Calculated properties

HSE06 gives a substitutional rhodium impurity at the zinc site in rhombohedral IGZO (ZnInGaO4) [R3m] (with the pure elements as reservoirs) (remark: a hybrid suits this metal reservoir poorly; not checked against measurements) a formation energy with the Fermi level at midgap of 2.22 eV, a most stable charge state with the Fermi level at midgap of 1 e, a formation energy (charge +3, Fermi level at VBM) of -1.15 eV, a formation energy (charge +2, Fermi level at VBM) of -0.48 eV, a formation energy (charge +1, Fermi level at VBM) of 0.70 eV and a formation energy (charge 0, Fermi level at VBM) of 3.56 eV.
rev-vdW-DF2 with HSE06 band edges gives a substitutional lithium impurity at the silicon site in tetragonal GeSi3 [P-4m2] (an ordered alloy, on the 2g site with 2 Si + 2 Ge neighbours at a mean 2.38 Å, with the pure elements as reservoirs) (remark: not checked against measurements) a formation energy with the Fermi level at midgap of 2.31 eV and a most stable charge state with the Fermi level at midgap of 0.00 e.
r2SCAN+rVV10 with HSE06 band edges gives Se on Te's site in trigonal Te [P3121] (with the pure elements as reservoirs) (remark: an unsure finite-size correction; not checked against measurements) a formation energy with the Fermi level at midgap of 0.01 eV and a most stable charge state with the Fermi level at midgap of 0.00 e.
rev-vdW-DF2 with HSE06 band edges gives interstitial tantalum in monoclinic tetraboron carbide (B4C) [Cm] (with the pure elements as reservoirs) (remark: a lower state may be missing; not checked against measurements) a formation energy with the Fermi level at midgap of 7.10 eV and a most stable charge state with the Fermi level at midgap of 1 e.
r2SCAN+rVV10 with HSE06 band edges predicts that a substitutional gold impurity at the indium site in zincblende indium monoarsenide (with the pure elements as reservoirs) (remark: not checked against measurements) has a formation energy with the Fermi level at midgap of 2.40 eV and a most stable charge state with the Fermi level at midgap of 0.00 e.
r2SCAN with HSE06 band edges predicts that Zr on Be's site in wurtzite BeO [P63mc] (with the pure elements as reservoirs) (remark: not converged with the cell's size; an unsure finite-size correction; not checked against measurements) has a formation energy with the Fermi level at midgap of 5.28 eV and a most stable charge state with the Fermi level at midgap of 2 e.
rev-vdW-DF2 with HSE06 band edges predicts that interstitial Co in Ta3N5 [Cmcm] (with the pure elements as reservoirs) (remark: a lower state may be missing; not checked against measurements) has a formation energy with the Fermi level at midgap of 0.54 eV and a most stable charge state with the Fermi level at midgap of 1 e.
HSE06 predicts that a substitutional zirconium impurity at the titanium site in tetragonal perovskite barium metatitanate (with the pure elements as reservoirs) (remark: the perfect host is probably unstable at 0 K; a hybrid suits this metal reservoir poorly; not checked against measurements) has a formation energy with the Fermi level at midgap of -0.85 eV, a most stable charge state with the Fermi level at midgap of 0.00 e and a formation energy (charge 0, Fermi level at VBM) of -0.85 eV.
rev-vdW-DF2 with HSE06 band edges predicts that interstitial Cr in Ge4Se3S [P-1] (an ordered alloy, with the pure elements as reservoirs) (remark: a lower state may be missing; not checked against measurements) has a formation energy with the Fermi level at midgap of 1.40 eV and a most stable charge state with the Fermi level at midgap of 1 e.
rev-vdW-DF2 with HSE06 band edges gives Mo on Ge's site in alpha-quartz GeO2 [P3121] (with the pure elements as reservoirs) (remark: not checked against measurements) a formation energy with the Fermi level at midgap of -0.77 eV and a most stable charge state with the Fermi level at midgap of 2 e.
r2SCAN+rVV10 with HSE06 band edges predicts that a substitutional lead impurity at the tin site in α-tin(II) oxide [P4/nmm] (with the pure elements as reservoirs) (remark: an unsure finite-size correction; not checked against measurements) has a formation energy with the Fermi level at midgap of 0.20 eV and a most stable charge state with the Fermi level at midgap of 0.00 e.
r2SCAN with HSE06 band edges predicts that a substitutional tin impurity at the dysprosium site in cubic dysprosium sesquioxide (Dy2O3) [Ia-3] (on the 8a site with 6 O neighbours at a mean 2.28 Å, with the pure elements as reservoirs) (remark: the guest's 4f shell is frozen; not checked against measurements) has a formation energy with the Fermi level at midgap of 4.88 eV and a most stable charge state with the Fermi level at midgap of 1 e.
rev-vdW-DF2 with HSE06 band edges gives interstitial magnesium in 2H-moly disulfide (with the pure elements as reservoirs) (remark: a lower state may be missing; not checked against measurements) a formation energy with the Fermi level at midgap of -0.01 eV and a most stable charge state with the Fermi level at midgap of 2 e.
r2SCAN with HSE06 band edges gives a substitutional yttrium impurity at the zirconium site in triclinic hafnium zirconate (HfZrO4) [P-1] (an ordered alloy, with the pure elements as reservoirs) (remark: not checked against measurements) a formation energy with the Fermi level at midgap of 0.81 eV and a most stable charge state with the Fermi level at midgap of -1 e.
r2SCAN with HSE06 band edges gives Pt on Zr's site in ZrO2 [Pca21] (with the pure elements as reservoirs) (remark: not checked against measurements) a formation energy with the Fermi level at midgap of 10.50 eV and a most stable charge state with the Fermi level at midgap of 0.00 e.
HSE06 gives B on O's site in MgO [Fm-3m] (with the pure elements as reservoirs) (remark: not checked against measurements) a formation energy with the Fermi level at midgap of 10.47 eV, a most stable charge state with the Fermi level at midgap of 3 e, a formation energy (charge +4, Fermi level at VBM) of -0.98 eV, a formation energy (charge +3, Fermi level at VBM) of 0.66 eV, a formation energy (charge 0, Fermi level at VBM) of 11.10 eV and a formation energy (charge -1, Fermi level at VBM) of 15.96 eV.
rev-vdW-DF2 with HSE06 band edges gives Nb on Zn's site in wurtzite ZnO [P63mc] (with the pure elements as reservoirs) (remark: an unsure finite-size correction; not checked against measurements) a formation energy with the Fermi level at midgap of -3.23 eV and a most stable charge state with the Fermi level at midgap of 3 e.
r2SCAN with HSE06 band edges gives interstitial cobalt in cubic strontium titanium trioxide (with the pure elements as reservoirs) (remark: a lower state may be missing; not checked against measurements) a formation energy with the Fermi level at midgap of 1.58 eV and a most stable charge state with the Fermi level at midgap of 2 e.
r2SCAN with HSE06 band edges gives Ba on Si's site in 4H-SiC [P63mc] (on the 2a site with 4 C neighbours at a mean 1.88 Å, with the pure elements as reservoirs) (remark: not converged with the cell's size; not checked against measurements) a formation energy with the Fermi level at midgap of 9.15 eV and a most stable charge state with the Fermi level at midgap of 0.00 e.
HSE06 gives a substitutional hafnium impurity at the boron site in monoclinic Al7BN8 [Cm] (an ordered alloy, with the pure elements as reservoirs) (remark: a lower state may be missing; a hybrid suits this metal reservoir poorly; not checked against measurements) a formation energy with the Fermi level at midgap of -2.56 eV, a most stable charge state with the Fermi level at midgap of 1 e, a formation energy (charge +1, Fermi level at VBM) of -5.09 eV and a formation energy (charge -1, Fermi level at VBM) of 3.96 eV.
r2SCAN with HSE06 band edges predicts that interstitial lithium in cubic scandium sesquioxide (with the pure elements as reservoirs) (remark: a lower state may be missing; not checked against measurements) has a formation energy with the Fermi level at midgap of -0.73 eV and a most stable charge state with the Fermi level at midgap of 1 e.
rev-vdW-DF2 with HSE06 band edges gives a substitutional germanium impurity at the boron site in c-boron nitride (with the pure elements as reservoirs) (remark: not converged with the cell's size; not checked against measurements) a formation energy with the Fermi level at midgap of 6.51 eV and a most stable charge state with the Fermi level at midgap of 1 e.
r2SCAN with HSE06 band edges gives a substitutional silicon dopant in diamond-cubic germanium (with the pure elements as reservoirs) (remark: an unsure finite-size correction; not checked against measurements) a formation energy with the Fermi level at midgap of 0.04 eV and a most stable charge state with the Fermi level at midgap of 0.00 e.
r2SCAN with HSE06 band edges gives Ge on Al's site in InAl7N8 [Cm] (an ordered alloy, on the 4b site with 4 N neighbours at a mean 1.89 Å, with the pure elements as reservoirs) (remark: not checked against measurements) a formation energy with the Fermi level at midgap of 2.59 eV and a most stable charge state with the Fermi level at midgap of 1 e.